Cu3Au-type Ir3V; RPBE (remark: not checked against measurements); total Fermi surface area, summed over both spins: 28.5 Å⁻²; ⟨vF⟩: 6.24 ×10⁵ m/s; density of states at the Fermi level: 0.493 states/(eV atom)
Sn on Zn's site with added H near the interface of amorphous Al2O3 on amorphous InGaZn4O7, 6.8 Å into the amorphous InGaZn4O7 from interface 1; TASK (remark: one site in one model; one charge is only metastable; the glass itself may hold the carrier; the same calculation in HSE06 missed its lab check); (+3/+2) charge transition level above the a-InGaZn4O7 VBM: 2.43 eV
amorphous Ga2O3, Ga atom (neighbours O at 1.84, 1.86, 1.86, 1.94 and 2.10 Å; nearest metal Ga at 2.87 Å; 4.7 Å from the defect) at an O vacancy holding one H (charge 0; as H on metal; the missing O was bonded to 3 Ga; nearest metals Ga at 1.4 Å, Ga at 1.8 Å, Ga at 2.6 Å, Ga at 3.4 Å and Ga at 3.5 Å); r2SCAN meta-GGA (remark: a learned potential made the glass; this form is never the stable one in HSE06); s-like net spin within the atom's PAW radius: 0.003 electrons; p-orbital spin population in the atom's PAW sphere: 0.004 electrons; d spin density integrated over the atom's PAW sphere: 0.001 electrons
amorphous InGaZnO4 of low density (4.75 g/cm³), Ga atom (neighbours O at 1.82, 1.84 and 1.89 Å; H at 1.64 Å; nearest metal In at 3.16 Å; 1.64 Å from the defect) at an O vacancy holding two H (charge 0; as two H on metals; the missing O was bonded to 2 In and 1 Ga; nearest metals Ga at 1.7 Å, In at 2.0 Å, In at 2.4 Å, Ga at 3.3 Å and Zn at 3.8 Å); HSE06 on r2SCAN geometries (remark: such values missed their lab check; a learned potential made the glass); ⁷¹Ga quadrupolar coupling constant C_Q: 19.0 MHz; electric-field-gradient (EFG) asymmetry η: 0.56
amorphous mixed oxide of indium, gallium and zinc in the atomic proportions 2:3:1, Ga atom (bonded to 4 O; 3.21 Å from the defect) at interstitial H (charge -1; as a hydroxyl; nearest metals Ga at 2.5 Å, In at 2.5 Å, Ga at 2.6 Å, Ga at 3.0 Å and Ga at 3.0 Å); HSE06 on r2SCAN geometries (remark: such values missed their lab check; a learned potential made the glass; it may ionize in a larger cell; metals trap two of the electrons, and in HSE06 such forms are almost never as stable as charge +1); ⁷¹Ga quadrupolar coupling constant C_Q: 10.3 MHz
aqueous-phase scission of the tin–oxygen bond in Sn(OH)3-OSn(OH)3 (a molecular model for SnO2) by NH3, 3 additional explicit H₂O, etchant at 1 mol L⁻¹, path starting with binding of the new group at the metal center; ωB97M-V/C-PCM//B3LYP-D4 (remark: this method missed its lab check; the metal has fewer neighbors than in many solids, so may react far more easily than its film; the metal may hold too few waters; ωB97M-V's barriers on metals are below measured ones; forms with a further bridge, which can be much lower, were left out); ΔG‡ at 25 °C (maximum rise in G from the reactants or any prior minimum): 59.5 kJ mol⁻¹; log10 of the Eyring rate constant per bond (s⁻¹) at 25 °C and 1 M etchant: 2.4
the CsCl-type RuAl(110) / C11b WSi2(110) junction, listed from the bottom up, matched at 11:8 surface cells, strained by up to 2.1%, each crystal's close-packed rows turned from the last one's by 13°; r2SCAN meta-GGA (remark: an idealized interface); net Bader charge per unit area of the lower RuAl: -0.1 e/nm²; upper-WSi2 net Bader charge per unit area: 0.1 e/nm²
F-terminated Si0.5Ge0.5(100)-(2×1) surface with one F per dimer atom, etch step (*Ge)2(*GeF)SiF + HF(g) → (*Ge)2SiF2 + *GeHF (HF breaking the Si-Ge dimer bond), initial Si site coordination: 1 F at 1.59 Å + 3 Ge at 2.38/2.39/2.46 Å, A_cell = 1.22 nm²; transition-state theory on RPBE//r2SCAN+rVV10 (remark: r2SCAN+rVV10 missed its lab check on barriers; one random arrangement of the alloy); common logarithm of the reaction frequency per free site in s⁻¹ at 25 °C, gas supplied at 1 Torr: -17.9; common logarithm of the reaction frequency per free site in s⁻¹ at 250 °C, gas supplied at 1 Torr: -8.9; common logarithm of the reaction frequency per free site in s⁻¹ at 600 °C, gas supplied at 1 Torr: -4.0
a-Hf2Si2O5N2, reaction Si-O + H2O → Si-OH + H-O of one molecule with one Si-O bond, attacked Si centre linked to 3 O and 1 N, at one 1.62 Å bond selected for a low-lying TS and product, leaving O shared by 2 Si at an angle of 132°; rev-vdW-DF2 on r2SCAN+rVV10 geometries (remark: not checked against measurements; a learned potential made the glass; other bonds change too; the search is unsure in glasses with a metal; includes a lasting rearrangement of the glass); energy of the pre-reaction complex relative to the gas-phase molecule and the bare glass: -1.15 eV
GaN in the flat-layer P6_3/mmc-type hexagonal structure (planarity imposed), 16.7% of cation sites occupied by Sc, epitaxially strained to the (0001) plane of the wurtzite phase at -2% biaxial strain, single Ga40Sc8N48 SQS; DFT-LDA (remark: not checked against measurements); energy difference from the wurtzite film, E − E_film(wurtzite): 565.8 meV per formula unit
single Cu adatom on Rh(111) with both in-plane lattice constants reduced by 3%; transition-state theory on r2SCAN+rVV10 with PBEsol's prefactor (remark: not checked against measurements; the slab's magnetism may be an artefact; only a scale, as the barrier is under 3 kT); hopping rate per path in the easiest direction at 250 °C: 1.7e+11 s⁻¹; hopping rate per path in the easiest direction at 400 °C: 3e+11 s⁻¹
Al replacing In, plus added H, near the interface of an amorphous HfO2 layer on amorphous In2O3, depth in a-In2O3 = 3.0 Å, relative to interface 1; HSE06 hybrid DFT (remark: one site in one model; this method missed its lab check); A_iso(17O) of the atom with the highest spin population, q = +2: -66.4 MHz